Computed values

Within r2SCAN+U, TiSrNaF6 (P212121) is found to have a V/N of 15 Å³/atom.